Ag2 Rh1 Sc8 in C2/m, monoclinic by r2SCAN meta-GGA -> maximum ρλ over the transport axes 53.9 ×10⁻¹⁶ Ω m², spin polarisation of the current 45 %
Mg1 Ru5 Ti4 in P4/mmm, tetragonal by r2SCAN meta-GGA -> interband ε_2 at 3 eV 27, interband ε_2 at 5 eV 12
ordered Hf0.5Ti0.5C in R-3m, rhombohedral by r2SCAN meta-GGA -> lightness in the CIE L*a*b* color space 72, CIELAB a* (+ red, − green) 1, CIELAB b* 3, CIE 1976 a,b chroma 3
Au1 La2 N1 Ni1 in P4/mmm, tetragonal by r2SCAN meta-GGA -> partial DOS of La 5d states at E_F per eV and La atom 0.79, partial DOS of La 4f states at E_F per eV and La atom 0.12, partial DOS of Ni 3d states at E_F per eV and Ni atom 0.98, partial DOS of Au 5d states at E_F per eV and Au atom 0.074, partial DOS of N 2p states at E_F per eV and N atom 0.26